First-principles data

Formula	Space group	System	Theory	Remark	Magnetization M [μB per atom]	experimental value
Co2OTe	P3m1, No. 156	-	PBEsol	-	0.65	-
CuF2	-	sheet	PBEsol	-	0.00	-
GdPd4As6	C2/c, No. 15	-	PBE+U	-	0.65	-
LuCuNiO4	C2/c	-	r²SCAN	-	0.00	-
LiFeNbO4	Imma, No. 74	-	PBE	-	0.57	-
Na2FeSe2O8	C2/c	-	r²SCAN	-	0.00	-
FeCo3	C2/m, No. 12	-	LDA	-	1.77	-
Mn3S2Se	I-4m2	-3.6% biaxial strain in the (001) plane, other dimensions held	LDA	not the ground state	2.42	-
MnAl2O4	Fd-3m, No. 227	at the lattice parameters of MnV2O4	PBEsol	-	0.71	-
Fe3Co2Pd	P4/mmm, No. 123	at the lattice parameters of Fe3Co2Ni	PBEsol	-	2.04	-
MnFe3	C2/m, No. 12	-	PBE	doubtful	0.77	-
Sr3ZrTiRuO9	P3m1	-2.4% uniaxial strain along [0001], other dimensions held	r²SCAN	-	0.13	-
Pr2CdTiO6	Fm-3m, No. 225	at the lattice parameters of Pr2CoTiO6	PBEsol	doubtful	0.40	-
Mn3Ni3SbP2	P-6	-1.2% biaxial strain in the (0001) plane	PBE	-	0.81	-
SrFeO2	P4/mmm	-	LDA	-	0.64	-
K2MoCl6	Fm-3m, No. 225	+2.25% equibiaxial strain in (111), other strain components zero	PBE	-	0.22	-
K3Mn2FeF9	P63/mmc, No. 194	-	r²SCAN	-	0.00	-
brunogeierite (GeFe2O4)	-	under 3 GPa pressure	r²SCAN	-	1.14	-
MnTe	P63/mmc	+3.38% shear strain between [0001] and [11-20]	PBEsol	-	0.00	-
V6GaGe	Pm-3, No. 200	(001) in-plane biaxial strain of +1%	PBEsol	-	0.00	-
Cs3CeBr6	Fm-3m, No. 225	under 1.5 GPa pressure	PBE	-	0.10	-
MnFeNi6	Fm-3m, No. 225	(001) in-plane biaxial strain of -2.25%	PBE	-	1.22	-
Mn3Ge	Pm-3m, No. 221	-	AM05	-	1.24	Mn3Ge (D0_22, I4/mmm): saturation moment per atom = 0.23 μB (298 K, composition Mn3.4Ge)
NiPO4	P3121	-	optB88-vdW	-	0.50	-
B2 MnZn	Pm-3m	-3.6% biaxial strain in the (001) plane	PBEsol	-	0.00	-
Cs3FeF6	Fm-3m, No. 225	-	PBE	-	0.50	-
Mn2CdZn	P4/mmm, No. 123	-	revTPSS	-	1.69	-
SrCaRu2O6	Imm2, No. 44	under uniaxial strain of +0.75% in the [100] direction	r²SCAN	-	0.40	-
VBr2	P-3m1, No. 164	-	r2SCANh	not the ground state	1.00	-
Fe2P	P-62m	-	PBEsol	-	0.92	saturation moment per atom = 0.98 μB (hexagonal)
ferrite (Fe)	-	+3% equibiaxial strain in (001), other strain components zero	PBE	-	2.27	unstrained Fe (bcc, Im-3m): saturation moment per atom = 2.2 μB
Sr2RuO2S2	I4/mmm, No. 139	-	PBE	-	0.27	-